When ordered Cs₀.₅Rb₀.₅CuS₀.₅Se₀.₅ [Cm] ((2,2) superlattice) is calculated with DFT-r2SCAN, the calculated energy gap is 1.83 eV. When ScCsO₂ [R3̄m] is calculated with PBEsol+U, the ΘD (elastic) is 426.8 K. We ran DFT-PBEsol on NiPt₂Pd₂Fe₃ [P4/nmm] ((2,2) superlattice) and found that its mass density is 13.08 g cm⁻³, its mean nearest-neighbour (NN) spacing is 2.629 angstrom, its a is 3.786 angstrom, its unit-cell parameter c is 14.70 angstrom, its average nearest-neighbor distance around Pd (CN = 12) is 2.648 angstrom and its average nearest-neighbor distance around Pt (CN = 12) is 2.653 angstrom. When IrGe [Pnma] is calculated with LAK, the D(E) averaged from about 0.4 eV below to about 0.4 eV above EF is 0.487 states/eV per atom.